* the gas-phase dissociative ionization e⁻ + Ti(NH2)3(NMe2) → Ti(NH2)2(NMe2) + NH2⁺ + 2 e⁻: r2SCAN-D4//ωB97X-D3(BJ) (remark: not checked against measurements) thermochemical threshold Eth(0 K) 14.77 eV
* a free-standing (101) film of 6 cation layers cut from tetragonal (P42/nmc) HfO2, indexed on a 3.6 × 3.6 × 5.2 Å cell, bare, doped with 1 Ce for Hf per 45 Å² cell, dopants in the outermost cation layer: one-shot HSE06 on r2SCAN+rVV10 orbitals and geometries (remark: not checked against measurements; the doped film is only metastable; the k-mesh can miss a band edge) ionisation energy at the face closer to the dopants 7.47 eV, IE (face away from the dopants) 7.90 eV, electron affinity of the surface near the dopants 2.92 eV, E_vac − E_CBM at the far surface 3.35 eV, calculated Eg (counting any surface states) 4.55 eV
* Lu3Ir3Ga8 (Immm), r2SCAN structure, axes a < b < c: DFT (PBEsol) ballistic conductance per unit area across the (111) plane 0.413 ×10¹⁵ S/m²
* the aqueous cleavage of the Ti-N bond of Ti(OH)3-NHTi(OH)3 (a cluster model of the oxidised surface of a nitride of Ti) by HBr, 3 further explicit waters, etchant at 1 mol/L, its parts already together, a path on which the metal first binds the new group: ωB97M-V/SMD//B3LYP-D4 (remark: this method missed its lab check; includes the metal's uptake of water; the metal may hold too few waters; forms with a further bridge, which can be much lower, were left out) reactant complex (RC) electronic energy relative to infinitely separated reactants -126.5 kJ mol⁻¹, reaction intermediate electronic energy (bond not yet cleaved, incoming non-water group coordinated to the metal, zero at infinitely separated reactants) -112.0 kJ mol⁻¹, electronic energy of TS2 (Ti-N bond cleavage) relative to the separated reactants -83.4 kJ mol⁻¹, electronic energy of the post-reaction complex with respect to the separated reactants -145.3 kJ mol⁻¹
* Hf(NMe2)4 adsorbed on Ru(0001), with a quarter layer of O in hcp hollows (2×2), intact molecule, surface coverage 0.99 nm^-2: r2SCAN+rVV10 E_def(surface) 0.59 eV, adsorbate strain energy (distortion/interaction analysis) 2.98 eV, interaction energy of the strained adsorbate and surface in the distortion/interaction analysis -6.74 eV, nonlocal dispersion contribution to the adsorption energy -1.47 eV
* gas-phase DEA reaction TiHCl₃ + e⁻ → TiCl₃ + H⁻: B2GP-PLYP-D3(BJ)//ωB97X-D3(BJ) (remark: not checked against measurements) thermochemical threshold Eth(0 K) 1.65 eV
* polar orthorhombic (Pca21) ZrO2 with Sr on 3.12% of the cation sites and compensating vacancies on 1.56% of the O sites, stress-free, one quasi-random Zr31SrO63 cell: r2SCAN meta-GGA (remark: not checked against measurements) direction-averaged optical permittivity 4.97
* Si0.5Ge0.5(100)-(2×1), with one H on each dimer atom, after adsorbing 3.3 O per nm², removal of one surface atom as SiH(g), 1.23 nm² cell: r2SCAN+rVV10 (remark: not checked against measurements; a rebuilt layer, which a real surface needn't reach; an upper bound; one random arrangement of the alloy) removal energy at the easiest site found, with any ligands taken from the surface 6.61 eV
* the reaction CH3NHCH* → CH3NHC* + H* on Ni-terminated δ-Ni2Si(100) (axes b < a < c): rev-vdW-DF2 (remark: this method missed its lab check) transition-state energy relative to the adsorbed reactant 0.73 eV
* 4H-silicon carbide, complex formed by a magnesium-for-silicon substitution and the carbon vacancy (MgSi–VC), 4H polytype, charge -1, spin 1/2, on the hexagonal site of C and the quasi-cubic site of Si, about Cs symmetry, nucleus: Mg with 3 C at 2.09 to 2.12 Å, part of the defect, 3.0 Å from the atom with the most spin: PBEsol on HSE06 geometries e²qQ/h for ²⁵Mg 16.2 MHz, integrated spin magnetization in the atom's Voronoi volume 0.032 electrons
* gas-phase reaction SiHCl3 → SiHCl2 + Cl: a collision-limit estimate on ωB97M(2)//PBE0-D3(BJ) with Lindemann falloff (remark: not checked against measurements) decadic logarithm of the maximum rate coefficient in s⁻¹ at 300 °C in 100 Pa of N₂ -26.2
* bare, unpassivated (110) NiAl, F atom (in CF; bonded to C) of reacted CF2 (split into CF (on Al and Ni) and F (on Al)), adsorption density 1.08 nm⁻²: PBEsol ΔSCF on r2SCAN+rVV10 geometries (remark: not checked against measurements; other products may be lower) ΔBE(F 1s) vs. F bonded to C in CF₂(g) (adsorbate-free surface work function Φ added) -5.75 eV
* Zr₂Al (I4/mcm, #140), after r2SCAN structural relaxation: LAK + Boltzmann transport with a constant mean free path (remark: the same calculation in r2SCAN missed its lab check) ordinary RH at 295 K (H ∥ a, low-field limit, negative if electron-like) -0.033 ×10⁻¹⁰ m³/C, RH (ordinary, B → 0, B ∥ c, T = 295 K, negative if electron-like) 3.11 ×10⁻¹⁰ m³/C, ordinary RH at 295 K (low-field limit, directional average, negative if electron-like) 1.01 ×10⁻¹⁰ m³/C
* a 3-atom Cu cluster on Si(100)-(2×1), with one Cl on each dimer atom, lowest form found, unreacted with the surface: r2SCAN+rVV10 (remark: this method missed its lab check; an atom lies within the surface; rests on an intact structure that is metastable against reacting with the surface; the flat form isn't level) energy gain per atom on clustering of isolated adatoms (positive if clustering is favourable) 0.54 eV, E_detach (one atom to an isolated adatom) 0.94 eV, energy per metal atom referenced to the bulk phase of the metal 1.38 eV, mean adsorption energy per atom relative to free atoms (positive = exothermic) 2.75 eV
* cubic SiC (3C, F-43m) with 3.7% of the carbon atoms replaced by arsenic (1.8×10²¹ cm⁻³), periodically doped with neutral impurities, r2SCAN cell parameters from before doping, excluding SOC: r2SCAN meta-GGA (remark: not checked against measurements) EF relative to the CB edge 0.677 eV
* Si₃Ge:Sn (P-4m2, [Sn] = 2.5×10²⁰ cm⁻³, 2.08% of Ge sites), chemically ordered alloy, periodic neutral impurities, r2SCAN lattice of the undoped host, spin-orbit coupling neglected: TASK on r2SCAN geometries (remark: not checked against measurements) conduction band velocity normalized to the undoped band's at the level one electron per dopant would reach (corrected for the dopant array's band folding) 1, spectral weight of the unfolded conduction band at the level corresponding to one electron per dopant 100 %, projection of the conduction band onto Sn atoms at the Fermi energy for one electron per dopant atom 1.0 %, percentage contribution of the replaced atom to the undoped conduction band, at the level it would fill to if each dopant gave one electron 0.9 %
* pristine Mo(110) against a methylated amorphous SiO₂ model of SiOCH bearing 2.8 Si-CH₃ and 1.4 OH groups per nm², initial uptake of MoCl5 after the inhibitor acetylacetone (enol) (100 Pa; a full layer wherever it stays), precursor gas at 10 Pa: transition-state theory on r2SCAN+rVV10 (no better than guessing on published processes) (remark: this method missed its lab check on sticking probabilities; first steps on ideal surfaces, not a film's selectivity; one patch of a glass that a learned potential made; the slab may have a lower form; this approach missed its lab check on selectivity; uptake on Mo(110) is rough) log10[uptake rate on Mo(110) / uptake rate on SiOCH] at 250 °C 3.3
* non-crystalline TiO₂ with 4.1 surface OH groups per square nanometer, reaction O-H* + MoCl5 → O-MoCl4* + HCl, 1.46 nm² periodic slab, gas held at 10 Pa: transition-state theory on HSE06-D3(BJ)//r2SCAN+rVV10 (remark: r2SCAN+rVV10 missed its lab check on sticking probabilities; includes a surface proton's move; one patch of a glass that a learned potential made; with estimated vibrations) Arrhenius activation energy referenced to the adsorbed state at 250 °C 0.51 eV, base-10 logarithm of the unimolecular rate constant from the adsorbed state in s⁻¹ at 250 °C 7.8
* Sn–O bond-breaking reaction of Sn(OH)₃-OSn(OH)₃ (SnO₂ cluster model) in water with NH₂OH as the O-nucleophile, explicit solvation by 3 further H2O, 1 mol dm⁻³ etchant, mechanism in which the metal first coordinates the new ligand: ωB97M-V/C-PCM//B3LYP-D4 (remark: this method missed its lab check; the metal has fewer neighbors than in many solids, so may react far more easily than its film; the metal may hold too few waters; ωB97M-V's barriers on metals are below measured ones; forms with a further bridge, which can be much lower, were left out) ΔG‡(25 °C, largest rise from reactants or any earlier minimum) 65.7 kJ mol⁻¹, log10 of the per-bond transition state theory rate in s⁻¹ at 25 °C in 1 M etchant 1.3
* amorphous InGaZnO₄ with a low mass density of 5.24 g cm⁻³, O atom (bonded to 2 In and 1 Zn; 3.98 Å from the defect) at an O vacancy holding one H (charge +1; as H on metal; the missing O was bonded to 2 Ga and 1 Zn; nearest metals Ga at 1.7 Å, Ga at 1.8 Å, Zn at 3.4 Å, Ga at 3.9 Å and In at 3.9 Å): HSE06 on r2SCAN geometries (remark: such values missed their lab check; a learned potential made the glass) ¹⁷O C_Q 5.66 MHz
* gas-phase dissociative electron attachment e⁻ + AlMe2(NH2) → AlMe2⁻ + NH2: ωB97M-V//ωB97X-D3(BJ) (remark: not checked against measurements) thermochemical threshold Eth(0 K) 3.84 eV
* otherwise bare GaN(10-10), reaction Ga(CH3)2* → GaCH3* + CH3* (decomposition of an adsorbed fragment; the group's CH3 moves to a surface Ga atom that is three or more bonds from its site, and its Ga atom bonds to a surface N atom that is two bonds from its site) at two bonded surface atoms (Ga-H and N-Ga(CH3)2), 1.32 nm² simulation cell: rev-vdW-DF2//r2SCAN+rVV10 (remark: not checked against measurements) energy change of the reaction -0.20 eV, ΔE to the best-site product found -0.48 eV
* In₂O₃ in the amorphous phase, In atom (bonded to 6 O at 2.07 to 2.34 Å) (the lower in coupling of 2 such), pristine, quenched model 1: r2SCAN with semicore states (remark: such values missed their lab check, which had only other elements; a learned potential made the glass) C_Q(¹¹⁵In) -136 MHz
* alpha-quartz silica (P3₂21, #154), complex formed by a fluorine-for-oxygen substitution and the oxygen vacancy (FO–VO), energetically preferred configuration in each charge state: r2SCAN meta-GGA (remark: not checked against measurements) V_rel (q = 0) 1.2 Å^3
* silyl-transfer reaction SiCl₄ + SiHCl₃ → Si₂Cl₆ + HCl in the gas phase: ωB97M-V//ωB97X-D3(BJ) (remark: not checked against measurements) singlet TS enthalpy relative to isolated reactants (T = 298 K) 299.2 kJ mol⁻¹
* amorphous GaZnO_x (Ga/Zn = 5/1), Zn atom (neighbours O at 1.92, 1.97, 2.03, 2.10 and 2.37 Å; nearest metal Zn at 3.00 Å; 4.25 Å from the defect) at an O vacancy holding two H (charge +1; as unbonded H and H on metal; the missing O was bonded to 3 Ga; nearest metals Ga at 1.7 Å, Ga at 2.1 Å, Ga at 2.5 Å, Ga at 3.0 Å and Ga at 3.4 Å): LAK on r2SCAN geometries (remark: a learned potential made the glass; this form is never the stable one in HSE06) s-orbital spin population in the atom's PAW sphere 0.001 electrons, atomic p spin population (PAW sphere) 0.001 electrons, l = 2 spin population in the atom's PAW augmentation sphere 0.002 electrons
* amorphous mixed oxide of indium, gallium and zinc in the atomic proportions 2:1:2, metal with a share of the trapped electrons at interstitial H (charge -1; with two electrons trapped on metals): HSE06 ΔSCF on r2SCAN geometries (remark: not checked against measurements; a learned potential made the glass; most sites may ionize in a larger cell; some sites aren't minima in HSE06; most sites include a lasting rearrangement of the glass; most sites are probably less stable than at charge +1) 1-standard-deviation spread of the In 3d XPS chemical shift over the 19 sites at which that atom is indium 0.27 eV
* elementary step SiO* → O* + Si* on the Si-terminated Mo₅Si₃(110) slab: harmonic transition-state theory on r2SCAN+rVV10//rev-vdW-DF2 (remark: the same calculation in rev-vdW-DF2 missed its lab check on barriers) base-10 logarithm of the forward reaction rate constant in s⁻¹ at 200 °C 8.3, base-10 logarithm of the forward reaction rate constant in s⁻¹ at 300 °C 9.1, base-10 logarithm of the forward reaction rate constant in s⁻¹ at 400 °C 9.7, base-10 logarithm of the per-site reverse rate constant in s⁻¹ at 300 °C and unit coverages 6.5, log10 of the reactive sticking coefficient at 300 °C 0.0
* HfNiGa (P-62m), r2SCAN structure: r2SCAN + Boltzmann transport with a constant mean free path (remark: this method missed its lab check; may not be converged; so anisotropic that a polycrystal's value can lie far from the mean; numerically unsure, as it hardly conducts in one direction) apparent carrier density 1/(e·abs(⟨RH⟩)) at 295 K 0.329 ×10²² cm⁻³
* the reaction Co(iPr-amd)2(g) + AlH(CH3)2(g) → CoAl(s) + 2 CH3CN(g) + 5 C2H4(g) + 2 HCN(g) + 5/2 H2(g) + 2 CH4(g), iPr-amd: N,N'-diisopropylacetamidinate: ωB97M(2) with measured sublimation enthalpies and rev-vdW-DF2's formation energy of the solid (remark: the same calculation in ωB97M-V missed its lab check) reaction enthalpy ΔH at T = 298 K 5.98 eV
* HfZrO4 (Pc), W on Hf's site next to interstitial O, an ordered alloy, in its lowest form at each charge: r2SCAN meta-GGA (remark: not checked against measurements) Ω_rel for q = -1 with EF at the valence-band maximum 5.1 Å^3, relaxation volume for q = -1, EF at the CBM 3.0 Å^3
* aqueous cleavage of the Hf-O bond of Hf(OH)3-OTi(OH)3 (a cluster model of doped or mixed HfO2) by HF2⁻, explicit solvation by 3 further H2O, 1 mol dm⁻³ etchant, mechanism in which the metal first coordinates the new ligand: PBE0-D3(BJ)/SMD//B3LYP-D4 (remark: this method missed its lab check; the vibrations don't confirm a saddle; includes the metal's uptake of water; the metal may hold too few waters; forms with a further bridge, which can be much lower, were left out) Gibbs free energy of the first transition state (Hf-F bond formation) relative to the separated reactants at 25 °C -6.3 kJ mol⁻¹